DFT results

1. Al₂TeSe₄ [I4/m], (001) plane strained biaxially by -1%: r²SCAN volume per atom 26.4 Å^3/atom